{"compound": "CdIn₄P₄S", "space_group": "R3m", "method": "r2SCAN meta-GGA", "largest eigenvalue of κ_lat (r2SCAN, phonon BTE, T = 300 K) [W/m-K]": 22.66, "lattice thermal conductivity enhancement on isotopic purification at room temperature (r2SCAN) [%]": 2.27}
{"compound": "Be2Sn2As3P", "space_group": "C2", "method": "r2SCAN meta-GGA", "largest eigenvalue of κ_lat (r2SCAN, phonon BTE, T = 300 K) [W/m-K]": 26.41}
{"compound": "Ac₂GeO₅", "space_group": "Pnma", "method": "r2SCAN meta-GGA", "largest eigenvalue of κ_lat (r2SCAN, phonon BTE, T = 300 K) [W/m-K]": 1.74}
{"compound": "Nb₂Ni₃Se₈", "space_group": "Pbam", "method": "r2SCAN meta-GGA", "largest eigenvalue of κ_lat (r2SCAN, phonon BTE, T = 300 K) [W/m-K]": 18.41}